Crystal; Symmetry; Case; Functional; Result
C7H8Cl3N4ORe; P-1; -; r2SCAN+rVV10; "energy above hull 279 meV/atom; cohesive energy 4.68 eV/atom; density 2.68 g/cm³; formation energy with spin-orbit coupling -0.239 eV/atom"
Y2Pd3P; Fmmm; -; DFT-r2SCAN; "states at the Fermi level per eV per atom of its element (Y 4d) 0.30; states at the Fermi level per eV per atom of its element (Pd 4d) 0.16; states at the Fermi level per eV per atom of its element (P 3p) 0.23"
Bi4O4ICl3; P4mm; -; r2SCAN+rVV10 shifted to the HSE06 gap; "calculated onset above band gap 0.93 eV; onset of direct absorption at 10 per μm 4.00 eV; direct absorption at 589 nm 0.00 per μm; efficiency of an ideal solar cell 0.5 μm thick by direct absorption 2.1 %"
ordered YPt2Sn0.5Ge1.5; P-4m2; 119Sn Mössbauer effect; DFT-r2SCAN; "isomer shift against CaSnO3 or SnO2 (Sn) 1.64 mm/s; quadrupole splitting (Sn) 0.91 mm/s; field gradient Vzz (Sn) -11.0 ×10²¹ V/m²; field gradient's asymmetry (Sn) 0.00"
Zn2Ga3Al6; R-3m; -; DFT-r2SCAN; resistivity times mean free path along worst axis 6.88 ×10⁻¹⁶ Ω m²
CaCu3P2; C2/m; -; DFT-r2SCAN; "mean Bader charge (Ca) 1.41 e; mean Bader charge (Cu) 0.16 e; mean Bader charge (P) -0.94 e"
K2VF6; C2/m; -; DFT-HSE06; sizes of the largest moments within atomic spheres (V) 0.78 μB
Ti4RuRh3; P4/mmm; -; DFT-r2SCAN; "interband ε2 (3 eV) 24; interband ε2 (5 eV) 13"
Cs2PbZn2Se4; C2/m; -; r2SCAN+rVV10; "field gradient Vzz (Cs) -5.63 ×10²¹ V/m²; field gradient's asymmetry (Cs) 0.37; quadrupole coupling size (Cs) 0.467 MHz; highest NQR line (Cs) 0.099 MHz; field gradient Vzz (Pb) 27.9 ×10²¹ V/m²; field gradient's asymmetry (Pb) 0.05"
Hf3CoRh2; P4/mmm; -; DFT-r2SCAN; "log moment slope with log volume 1.13; hydrostatic bulk modulus 176 GPa"
RbK2H3; P-3m1; -; DFT-r2SCAN; "electrons per atom (filled shells, Rb 4p) 6.0; band centre from the valence band top (filled shells, Rb 4p) -10.44 eV; electrons per atom (filled shells, K 3p) 6.0; band centre from the valence band top (filled shells, K 3p) -12.97 eV; electrons per atom (filled shells, H 1s) 1.6; band centre from the valence band top (filled shells, H 1s) -0.38 eV"
Cs2HgNpCl6; Pmmn; -; r2SCAN+rVV10; "energy above hull 116 meV/atom; cohesive energy 3.55 eV/atom; density 3.85 g/cm³; formation energy with spin-orbit coupling -2.031 eV/atom"